Simulation summary

According to PBE0, a neutral As vacancy in CaMn2NAs in Cmcm (30-atom cell) has a theoretical largest eigenvalue gap in the neighborhood of the Fermi level of 1.025 eV, a theoretical E_gap (HOMO-LUMO) of 1.025 eV, a total magnetic moment per cell of 1 μB and a maximum atom-resolved spin moment of 3.733 μB.